Computed values

Tl<sub>3</sub>TmY<sub>2</sub>Te<sub>6</sub> in C2/m by r2SCAN+rVV10 => nearest-neighbour bond length d(Tm–Te) 3.05 Å, nearest-neighbour bond length d(Y–Te) 3.08 Å, nearest-neighbour bond length d(Tl–Te) 3.42 Å
Ca(BF<sub>4</sub>)F in C2/c by r2SCAN => calculated band gap 7.7 eV
C<sub>12</sub>H<sub>15</sub>ClN<sub>2</sub>OS in P-1 by r2SCAN+rVV10 => modulus of elasticity in shear 5.0 GPa, modulus of elasticity in tension 13.3 GPa, ν 0.31, density 1.42 g/cm³, modulus of hydrostatic compression 11.1 GPa, elastic anisotropy index Aᵁ 2.6
BaPtP2 in Cm by HSE06 => calculated E<sub>g</sub> (direct) 0.91 eV, calculated band gap including spin-orbit coupling 0.19 eV, calculated direct gap E<sub>g</sub>,dir with spin-orbit coupling included 0.90 eV
Mo2AsP3 in Cm by r2SCAN => V<sub>zz</sub> at the As nucleus -11.9 ×10²¹ V/m², asymmetry parameter of the electric field gradient at As 0.49, size of the As NMR quadrupolar coupling C<sub>Q</sub> 89.5 MHz, maximum arsenic nuclear quadrupole resonance (NQR) frequency 46.5 MHz
La2Ir2Te in P63/mmc by r2SCAN+rVV10 => Drude plasma frequency 1.71 eV, root mean square (RMS) electron velocity on the Fermi surface 3.31 ×10⁵ m/s, ρλ 63.8 ×10⁻¹⁶ Ω m², ħω_p,min 1.67 eV, maximum Drude plasma frequency 1.77 eV, ρ<sub>0λ</sub> along the best axis 52.8 ×10⁻¹⁶ Ω m²
La<sub>6</sub>CN<sub>2</sub> in C2/m by r2SCAN+rVV10 => log-log slope of magnetic moment versus volume 0.85, modulus of hydrostatic compression 42.4 GPa
Sn<sub>4</sub>Sb<sub>2</sub>P in R-3m by r2SCAN+rVV10 (remark: metallic, and in good metals electrons carry most of the heat) => Pugh ratio (K/G) 1.47, speed of longitudinal sound waves 3.84 km s⁻¹, shear wave velocity 2.29 km s⁻¹, average sound speed v<sub>avg</sub> 2.54 km s⁻¹, θ<sub>D</sub> 252 K, glass limit of κ<sub>lat</sub> 0.52 W/m-K
Sr<sub>2</sub>PdGe<sub>2</sub> in C2/m by r2SCAN => Drude plasma frequency 2.70 eV, root mean square (RMS) electron velocity on the Fermi surface 3.83 ×10⁵ m/s, ρλ 29.1 ×10⁻¹⁶ Ω m², ħω_p,min 1.15 eV, maximum Drude plasma frequency 3.55 eV, ρ<sub>0λ</sub> along the best axis 17.8 ×10⁻¹⁶ Ω m²
Ag3B6O10I in Pnma by r2SCAN => electron effective mass m* 0.70 mₑ
barium sulfate in P2<sub>1</sub>/c by r2SCAN => ΔH<sub>f</sub> -2.4 eV atom⁻¹ [experiment: BaSO4 (barite, Pnma): formation enthalpy = -1465 kJ/mol (298 K)]
Fe<sub>3</sub>PdAs<sub>4</sub> in Pm by r2SCAN => ρλ along the worst axis 42.1 ×10⁻¹⁶ Ω m², current spin polarisation P 68 %